Calculated properties

With TASK on r²SCAN geometries, we obtain for Te-substituted GaAs (F-43m, 1.56% Te occupancy on the As site, 3.4×10²⁰ cm⁻³) (neutral dopants in a periodic supercell, undoped r2SCAN lattice parameters, without SOC) (remark: the same calculation in HSE06 missed its lab check) a Moss–Burstein shift from rigid-band filling of the pure host to the same electron concentration of 0.592 eV, a m*_opt (undoped host, rigid bands, same electron concentration) of 0.189 m0 and an unscreened plasma frequency ħω_p (rigid-band model of the undoped host, same electron density) of 1.58 eV.

Calculations on Ge (Fd-3m) with Ga on 1.56% of the Ge sites (6.8×10²⁰ cm⁻³) (periodic array of neutral dopants, at the undoped r2SCAN lattice, no spin-orbit coupling, conduction band edge taken at L) with LAK on r²SCAN geometries (remark: the same calculation in HSE06 missed its lab check) yield an optical band gap widening of the undoped host with the same number of holes in the rigid-band model of 0.589 eV, an optical effective mass of the undoped host at the same hole concentration in the rigid-band approximation of 0.296 m0 and an unscreened plasma frequency ħω_p (rigid-band model of the undoped host, same hole density) of 1.78 eV.

With LAK on r²SCAN geometries, we obtain for InP (F-43m) with Se on 1.56% of the P sites (3.1×10²⁰ cm⁻³) (periodic array of neutral dopants, at the undoped r2SCAN+rVV10 lattice, no spin-orbit coupling) (remark: the same calculation in HSE06 missed its lab check) a Moss–Burstein shift from rigid-band filling of the pure host to the same electron concentration of 0.810 eV, a m*_opt (undoped host, rigid bands, same electron concentration) of 0.280 m0 and an unscreened plasma frequency ħω_p (rigid-band model of the undoped host, same electron density) of 1.23 eV.

With DFT-r2SCAN, we obtain for hexagonal ZnO (P63mc) with F substituting for 6.25% of the O atoms (2.6×10²¹ cm⁻³) (neutral dopants in a periodic supercell, undoped r2SCAN lattice parameters, without SOC) (remark: the same calculation in HSE06 missed its lab check) a Moss–Burstein shift from rigid-band filling of the pure host to the same electron concentration of 1.998 eV, a m*_opt (undoped host, rigid bands, same electron concentration) of 0.584 m0 and an unscreened plasma frequency ħω_p (rigid-band model of the undoped host, same electron density) of 2.50 eV.

With TASK on r²SCAN geometries, we obtain for beta-Ga₂O₃ (C2/m) containing 1.6×10²¹ tantalum atoms per cubic centimeter in place of 4.17% of its gallium atoms (uncharged dopants in a regular array, each next to 6 oxygen atoms, r2SCAN lattice as before doping, SOC ignored) (remark: the same calculation in HSE06 missed its lab check; dopant states pin the Fermi level, so the carrier count is an estimate) a Moss–Burstein shift from rigid-band filling of the pure host to the same electron concentration of 1.101 eV, a m*_opt (undoped host, rigid bands, same electron concentration) of 0.459 m0 and an unscreened plasma frequency ħω_p (rigid-band model of the undoped host, same electron density) of 1.88 eV.

With TASK on r²SCAN geometries, we obtain for In₂O₃:F (Ia-3, 4.17% of O sites, [F] = 1.9×10²¹ cm⁻³) (neutral dopants in a periodic supercell, undoped r2SCAN lattice parameters, without SOC) (remark: the same calculation in HSE06 missed its lab check) a Moss–Burstein shift from rigid-band filling of the pure host to the same electron concentration of 1.623 eV, a m*_opt (undoped host, rigid bands, same electron concentration) of 0.461 m0 and an unscreened plasma frequency ħω_p (rigid-band model of the undoped host, same electron density) of 2.39 eV.

Calculations on In2O3 (Ia-3) with Nb on 6.25% of the In sites (1.9×10²¹ cm⁻³) (periodic array of neutral dopants, site beside 6 O, at the undoped r2SCAN lattice, site symmetry 2, no spin-orbit coupling) with TASK on r²SCAN geometries (remark: the same calculation in HSE06 missed its lab check; another form is close in energy, and other methods may prefer it) yield a Moss–Burstein shift from rigid-band filling of the pure host to the same electron concentration of 1.623 eV, a m*_opt (undoped host, rigid bands, same electron concentration) of 0.461 m0 and an unscreened plasma frequency ħω_p (rigid-band model of the undoped host, same electron density) of 2.39 eV.

Calculations on GaAs (F-43m) with Si on 6.25% of the Ga sites (1.4×10²¹ cm⁻³) (periodic array of neutral dopants, at the undoped r2SCAN lattice, no spin-orbit coupling) with LAK on r²SCAN geometries (remark: the same calculation in HSE06 missed its lab check) yield a Moss–Burstein shift from rigid-band filling of the pure host to the same electron concentration of 0.758 eV, a m*_opt (undoped host, rigid bands, same electron concentration) of 0.249 m0 and an unscreened plasma frequency ħω_p (rigid-band model of the undoped host, same electron density) of 2.76 eV.

With HSE06 on r²SCAN geometries, we obtain for Ge (Fd-3m) with P on 0.781% of the Ge sites (3.4×10²⁰ cm⁻³) (periodic array of neutral dopants, at the undoped r2SCAN lattice, no spin-orbit coupling, conduction band edge taken at L) (remark: this method missed its lab check) a Moss–Burstein shift from rigid-band filling of the pure host to the same electron concentration of 0.358 eV, a m*_opt (undoped host, rigid bands, same electron concentration) of 0.146 m0 and an unscreened plasma frequency ħω_p (rigid-band model of the undoped host, same electron density) of 1.80 eV.

Calculations on GaN (P63mc) with O on 2.08% of the N sites (9.2×10²⁰ cm⁻³) (periodic array of neutral dopants, at the undoped r2SCAN lattice, no spin-orbit coupling) with LAK on r²SCAN geometries (remark: the same calculation in HSE06 missed its lab check) yield a Moss–Burstein shift from rigid-band filling of the pure host to the same electron concentration of 1.290 eV, a m*_opt (undoped host, rigid bands, same electron concentration) of 0.420 m0 and an unscreened plasma frequency ħω_p (rigid-band model of the undoped host, same electron density) of 1.73 eV.

With DFT-r2SCAN, we obtain for ZnO (P63mc) with In on 2.08% of the Zn sites (8.8×10²⁰ cm⁻³) (periodic array of neutral dopants, at the undoped r2SCAN lattice, no spin-orbit coupling) (remark: the same calculation in HSE06 missed its lab check) a Moss–Burstein shift from rigid-band filling of the pure host to the same electron concentration of 1.176 eV, a m*_opt (undoped host, rigid bands, same electron concentration) of 0.437 m0 and an unscreened plasma frequency ħω_p (rigid-band model of the undoped host, same electron density) of 1.67 eV.

Calculations on C-substituted InAs (F-43m, 3.7% C occupancy on the As site, 6.6×10²⁰ cm⁻³) (neutral dopants in a periodic supercell, lattice constants fixed at the undoped r2SCAN+rVV10 values, without SOC) with LAK on r²SCAN geometries (remark: the same calculation in HSE06 missed its lab check) yield an optical band gap widening of 0.230 eV, an optical m* for p-type carriers of 0.510 m0 and an intraband plasma frequency of 1.33 eV.

Calculations on crystalline InGaZnO₄ (R3m) at a substitutional Zr doping level of 1.4×10²¹/cm³ (In-site fraction 11.1%) (Ga and Zn on separate crystal planes, periodically arranged neutral dopants, cell fixed to the undoped r2SCAN one, spin-orbit interaction omitted) with HSE06 on r²SCAN geometries (remark: this method missed its lab check) yield a Moss–Burstein shift from rigid-band filling of the pure host to the same electron concentration of 1.341 eV, a m*_opt (undoped host, rigid bands, same electron concentration) of 0.455 m0 and an unscreened plasma frequency ħω_p (rigid-band model of the undoped host, same electron density) of 2.03 eV.

Calculations on Si-substituted InAs (F-43m, 3.7% Si occupancy on the In site, 6.6×10²⁰ cm⁻³) (neutral dopants in a periodic supercell, lattice constants fixed at the undoped r2SCAN+rVV10 values, without SOC) with LAK on r²SCAN geometries (remark: the same calculation in HSE06 missed its lab check) yield a Moss–Burstein shift from rigid-band filling of the pure host to the same electron concentration of 1.333 eV, a m*_opt (undoped host, rigid bands, same electron concentration) of 0.253 m0 and an unscreened plasma frequency ħω_p (rigid-band model of the undoped host, same electron density) of 1.89 eV.

Calculations on heavily doped Ge (Fd-3m) with Sb substituting for 0.463% of the host atoms (2.0×10²⁰ cm⁻³) (periodic neutral impurities, r2SCAN lattice of the undoped host, spin-orbit coupling neglected, conduction band minimum taken at the L point) with TASK on r²SCAN geometries (remark: the same calculation in HSE06 missed its lab check; the sampled k-points may miss some valleys) yield an optical bandgap increase of the undoped host with as many excess electrons in a homogeneous neutralizing background of 0.296 eV, a Drude effective mass of the pure host with as many conduction electrons on a homogeneous positive background of 0.140 m0 and an unscreened plasma frequency of the undoped host with the same number of electrons in a jellium background of 1.41 eV.

Calculations on hexagonal GaN (P63mc) with Be substituting for 6.25% of the Ga atoms (2.7×10²¹ cm⁻³) (neutral dopants in a periodic supercell, undoped r2SCAN lattice parameters, without SOC) with HSE06 on r²SCAN geometries (remark: this method missed its lab check; the Fermi level is uncertain) yield an optical band gap widening of 0.390 eV.

With LAK on r²SCAN geometries, we obtain for In2O3 (Ia-3) with Sb on 3.12% of the In sites (9.5×10²⁰ cm⁻³) (periodic array of neutral dopants, site beside 6 O, at the undoped r2SCAN lattice, site symmetry -3, no spin-orbit coupling) (remark: the same calculation in HSE06 missed its lab check; another form is close in energy, and other methods may prefer it) a Moss–Burstein shift from rigid-band filling of the pure host to the same electron concentration of 1.680 eV, a m*_opt (undoped host, rigid bands, same electron concentration) of 0.463 m0 and an unscreened plasma frequency ħω_p (rigid-band model of the undoped host, same electron density) of 2.39 eV.

Calculations on Si-substituted In₂O₃ (Ia-3, 3.12% of In atoms replaced, dopant density 9.5×10²⁰ cm⁻³) (uncharged dopants in a regular array, each next to 6 oxygen atoms, r2SCAN lattice as before doping, point symmetry -3 at the dopant, SOC ignored) with LAK on r²SCAN geometries (remark: the same calculation in HSE06 missed its lab check; another form is close in energy, and other methods may prefer it) yield a Moss–Burstein shift from rigid-band filling of the pure host to the same electron concentration of 1.184 eV, a m*_opt (undoped host, rigid bands, same electron concentration) of 0.392 m0 and an unscreened plasma frequency ħω_p (rigid-band model of the undoped host, same electron density) of 1.83 eV.

Calculations on SnO₂ (P42/mnm) heavily doped with As to 1.7×10²¹ cm⁻³ (6.25% substitution of Sn) (neutral dopants in a periodic supercell, undoped r2SCAN lattice parameters, without SOC) with LAK on r²SCAN geometries (remark: the same calculation in HSE06 missed its lab check) yield a Moss–Burstein shift from rigid-band filling of the pure host to the same electron concentration of 1.776 eV, a m*_opt (undoped host, rigid bands, same electron concentration) of 0.454 m0 and an unscreened plasma frequency ħω_p (rigid-band model of the undoped host, same electron density) of 2.29 eV.

Calculations on heavily doped β-Ga₂O₃ (C2/m) in which Cl occupies 1.67% of the O positions (N_Cl = 9.5×10²⁰ cm⁻³) (periodic array of neutral dopants, site beside 3 Ga (1 of them tetrahedral), at the undoped r2SCAN lattice, no spin-orbit coupling) with DFT-r2SCAN (remark: the same calculation in HSE06 missed its lab check) yield a Moss–Burstein shift from rigid-band filling of the pure host to the same electron concentration of 1.048 eV, a m*_opt (undoped host, rigid bands, same electron concentration) of 0.426 m0 and an unscreened plasma frequency ħω_p (rigid-band model of the undoped host, same electron density) of 1.76 eV.

Calculations on crystalline InGaZnO₄ (R3m) at a substitutional Sn doping level of 1.4×10²¹/cm³ (In-site fraction 11.1%) (Ga and Zn on separate crystal planes, periodically arranged neutral dopants, cell fixed to the undoped r2SCAN one, spin-orbit interaction omitted) with TASK on r²SCAN geometries (remark: the same calculation in HSE06 missed its lab check) yield a Moss–Burstein shift from rigid-band filling of the pure host to the same electron concentration of 1.265 eV, a m*_opt (undoped host, rigid bands, same electron concentration) of 0.476 m0 and an unscreened plasma frequency ħω_p (rigid-band model of the undoped host, same electron density) of 1.99 eV.

With LAK on r²SCAN geometries, we obtain for heavily doped Ge (Fd-3m) with Te substituting for 1.56% of the host atoms (6.8×10²⁰ cm⁻³) (periodic neutral impurities, r2SCAN lattice of the undoped host, spin-orbit coupling neglected, conduction band minimum taken at the L point) (remark: the same calculation in HSE06 missed its lab check) a Moss–Burstein shift from rigid-band filling of the pure host to the same electron concentration of 0.486 eV, a m*_opt (undoped host, rigid bands, same electron concentration) of 0.215 m0 and an unscreened plasma frequency ħω_p (rigid-band model of the undoped host, same electron density) of 2.96 eV.

With LAK on r²SCAN geometries, we obtain for Zn-substituted GaAs (F-43m, 3.7% Zn occupancy on the Ga site, 8.1×10²⁰ cm⁻³) (neutral dopants in a periodic supercell, undoped r2SCAN lattice parameters, without SOC) (remark: the same calculation in HSE06 missed its lab check) an optical band gap widening of 0.404 eV, an optical m* for p-type carriers of 0.436 m0 and an intraband plasma frequency of 1.60 eV.

Calculations on S-substituted GaAs (F-43m, 3.7% S occupancy on the As site, 8.1×10²⁰ cm⁻³) (neutral dopants in a periodic supercell, undoped r2SCAN lattice parameters, without SOC) with TASK on r²SCAN geometries (remark: the same calculation in HSE06 missed its lab check) yield a Moss–Burstein shift from rigid-band filling of the pure host to the same electron concentration of 0.763 eV, a m*_opt (undoped host, rigid bands, same electron concentration) of 0.214 m0 and an unscreened plasma frequency ħω_p (rigid-band model of the undoped host, same electron density) of 2.29 eV.